Simulation summary

Within r²SCAN, C6 Li2 N2 Ta7 in P-3m1 is found to have a net magnetic moment μ of 0.00 μB per atom.

rock-salt ThN(100) in Fm-3m was studied in r²SCAN, where its vacuum work function equals 2.24 eV. Experimentally, ThN (Fm-3m) has a work function of 3.1 eV.

NiCu2In5Sn in P4/mbm was studied in r²SCAN, where its mean atomic volume equals 19.1 Å³/atom.

Ba13 O16 Ra3 in Im-3m was studied in HSE, where its calculated bandgap energy equals 3.17 eV.

Within r2SCAN+rVV10, Cl1 K1 Xe34(10-12) in P-6m2 is found to have a surface formation energy of 0.09 J/m2.

As4 Be3 Ca2 Sn1 in R-3m was studied in HSE, where its calculated bandgap energy equals 0.19 eV.

Within a hydrogen-like model (on r2SCAN+rVV10's band mass), interstitial H in GeS in Ama2 (remark: a hydrogen-like estimate) is found to have a donor energy level below the bottom of the conduction band of 0.01 eV and a deepest defect level measured from the nearest band edge of 0.01 eV.

Within HSE, Mg1 N2 Ti1 in Fd-3m is found to have a net magnetic moment μ of 0.00 μB per atom.

Within HSE, Al3 As5 O12 in R3 is found to have a mean atomic volume of 12.2 Å³/atom.

Within r2SCAN+rVV10, As3 Bi4 Se1 in Pm is found to have a mean atomic volume of 27.7 Å³/atom.

Within r2SCAN+D4, Al1 Li6 Se49 Ta24 in Cm is found to have a mean atomic volume of 22.0 Å³/atom.

Ag2 Ge1 O3 in I4/m was studied in r²SCAN, where its shear elastic modulus equals 14 GPa and its tensile modulus equals 37 GPa.

Th2Pd6B in Fm-3m was studied in r²SCAN, where its net magnetic moment μ equals 0.00 μB per atom.

Ti4WC4N in C2/m was studied in r²SCAN, where its E_form equals -1.02 eV per atom.

Al1 Cu2 Ga1 O4 in R-3m was studied in DD-r2SCANH with spin-orbit coupling, where its DD-r2SCANH minimum direct gap minus fundamental gap equals 1.01 eV.

Within r2SCAN+rVV10, Pd1 Se1 Si1 in P213 is found to have a mean atomic volume of 17.6 Å³/atom.